First-principles data

When InGaTe3 (space group #194) is calculated with GGA-PBE, the E_form is -0.10 eV/atom. We ran r²SCAN on SrCaZr2O6 (space group I-42m) and found that its E_form is -3.61 eV/atom. When rock salt tungsten mononitride is calculated with GGA-PBE, the E_form is 0.31 eV/atom. As measured, WN (δ, WC-type, P-6m2) has a formation enthalpy of -24.5 kJ/mol, or -0.127 eV/atom (298 K). When GeSi7C8 (space group #156) is calculated with GGA-PBE (remark: doubtful: it includes the strain energy of another functional's geometry), the E_form is -0.14 eV/atom. We ran RPBE on Ti3Ta2Pt4Cu (space group #99) (remark: doubtful: it includes the strain energy of another functional's geometry) and found that its E_form is -0.56 eV/atom. When W4Cr2CN (space group #164) is calculated with GGA-PBE (remark: doubtful), the E_form is 0.25 eV/atom. We ran GGA-PBEsol on NbN (space group Fm-3m) and found that its E_form is -1.21 eV/atom. Measurements on NbN (phase not stated) find a formation enthalpy of -236.4 kJ/mol (298.15 K). When TiCo6Ge6 (space group P6/mmm) is calculated with MACE-MPA-0 (machine-learned potential), the E_form is -0.30 eV/atom. We ran r²SCAN on Sn3Si2C3 (space group #156) (remark: doubtful: it includes the strain energy of another functional's geometry) and found that its E_form is 0.64 eV/atom. When LaYSc2O6 (space group #164) is calculated with DFT-LDA, the E_form is -3.84 eV/atom. We ran r²SCAN on Nb3Mo3PtAl (space group #146) and found that its E_form is -0.28 eV/atom. When In4Se3S (space group #156) is calculated with rSCAN (remark: doubtful: it includes the strain energy of another functional's geometry), the E_form is -0.67 eV/atom. We ran GGA-PBE on K2PtC2 (space group #164) and found that its E_form is -0.16 eV/atom. We ran r²SCAN on YScInN3 (space group #156) (remark: doubtful: it includes the strain energy of another functional's geometry) and found that its E_form is -1.36 eV/atom. When Fe2Co3Ni3 (space group Pmmm) is calculated with r²SCAN (remark: doubtful: it includes the strain energy of another functional's geometry), the E_form is -0.08 eV/atom. We ran GGA-PBE on CsNbO3 (cesium niobate) (space group #38) and found that its E_form is -2.44 eV/atom.